According to PET-OMAD-S (machine-learned potential), rhombohedral Sn$_{2}$Si$_{6}$C$_{7}$Ge [R3m, #160] has an E$_{form}$ of 0.25 eV/atom. According to r²SCAN, monoclinic ordered Cd$_{0.125}$Hg$_{0.125}$Zn$_{0.75}$Te [Cm, #8] has an E$_{form}$ of -0.50 eV/atom. According to TM, tetragonal BaZnSb$_{2}$ [P4/nmm, #129] (remark: doubtful: it includes the strain energy of another functional's geometry) has an E$_{form}$ of -0.63 eV/atom. At the r²SCAN level, tetragonal BeCd$_{4}$Te$_{5}$ [I-4, #82] shows an E$_{form}$ of -0.53 eV/atom. According to optB88-vdW, trigonal In$_{4}$Ga$_{2}$P$_{3}$As$_{3}$ [P3m1, #156] (remark: doubtful: it includes the strain energy of another functional's geometry) has an E$_{form}$ of -0.23 eV/atom. At the PET-OMAD-S (machine-learned potential) level, orthorhombic ordered Hg$_{0.25}$Zn$_{0.75}$Se$_{0.75}$Te$_{0.25}$ [Imm2, #44] shows an E$_{form}$ of -0.47 eV/atom. According to SevenNet-l3i5 (machine-learned potential), rhombohedral RuNiGe$_{2}$Si$_{2}$ [R-3m, #166] has an E$_{form}$ of -0.24 eV/atom. At the vdW-DF-cx level, Co2FeAl4 [I4mm] (remark: doubtful: it includes the strain energy of another functional's geometry) shows an E$_{form}$ of -0.27 eV/atom. According to rMS-RPBEl, Ti3GaVSe8 [R3m] (remark: doubtful: it includes the strain energy of another functional's geometry) has an E$_{form}$ of -0.94 eV/atom. At the LDA level, monoclinic ordered Ba$_{2}$AlGeAs$_{0.5}$P$_{0.5}$ [Pm, #6] (remark: doubtful: it includes the strain energy of another functional's geometry) shows an E$_{form}$ of -0.69 eV/atom. At the r²SCAN level, tetragonal InAu$_{2}$Sb [P4/mmm, #123] shows an E$_{form}$ of -0.14 eV/atom. At the AM05 level, cubic Cs$_{2}$KVCl$_{6}$ [Fm-3m, #225] (remark: doubtful: it includes the strain energy of another functional's geometry) shows an E$_{form}$ of -1.88 eV/atom. According to r²SCAN+rVV10, rhombohedral Ge$_{2}$S$_{3}$ [R-3, #148] (remark: doubtful: it includes the strain energy of another functional's geometry) has an E$_{form}$ of -0.21 eV/atom. According to SevenNet-0 (machine-learned potential), monoclinic C$_{2}$H$_{6}$S$_{6}$ [P2$_{1}$/c, #14] (remark: doubtful: it includes the strain energy of another functional's geometry) has an E$_{form}$ of 0.01 eV/atom. At the GGA-PBEsol level, monoclinic Sc$_{4}$ZrS [C2/c, #15] shows an E$_{form}$ of -0.60 eV/atom. According to GGA-PBEsol, rhombohedral Lu$_{6}$TeO$_{12}$ [R-3, #148] has an E$_{form}$ of -3.19 eV/atom.